Simulation summary

According to HSE06 on r²SCAN geometries, an excess Ir atom in non-crystalline ZrO₂ (for q = 0, averaged over cells with only the lowest-energy site of each counted) (remark: not checked against measurements; a learned potential made the glass) has an E_sol (ref. free Ir atom) of -3.11 eV.
According to PBEsol on r²SCAN geometries, tantalum replacing zirconium (TaZr) in ZrSi₂ (zirconium disilicide) (Cmcm) (remark: not checked against measurements) has a solution energy of Ta relative to bulk Ta and bulk Zr of 1.28 eV.
According to RPBE on r²SCAN geometries, an excess Zr atom in non-crystalline Ta₇₅Si₂₅ (seeded in the largest open-volume sites and relaxed, site-averaged) (remark: not checked against measurements; a learned potential made the glass) has an incorporation energy with respect to bulk Zr of 1.49 eV.
According to PBEsol on r²SCAN geometries, gallium replacing zirconium (GaZr) in ZrN (zirconium nitride) (Fm3̄m) (remark: not checked against measurements) has a solution energy of Ga relative to bulk Ga and bulk Zr of 4.60 eV.